transition-state structure for O diffusing into IrAl(110) (Al/Ir termination), O overlayer of areal density 5.9 nm⁻² (3 atoms per cell), most weakly held atom between its optimal sites on the surface and no more than 2.15 Å beneath it, remainder left adsorbed
functional: rev-vdW-DF2
remark: the saddle leads to a state with another adatom moved
distance from O to the nearest Al: 1.85 Å